First-principles data

[PBE] Bi2CrMnYb (P3m1, No. 156), biaxial ε∥ = +1%, (0001) plane: lattice constant a = 4.477 Å, lattice constant c = 7.773 Å, density = 8.588 g/cm³, mean distance to the nearest neighbour = 2.867 Å, shortest distance from Bi to its first shell of neighbours = 2.782 Å, longest distance from Bi to its first shell of neighbours = 2.836 Å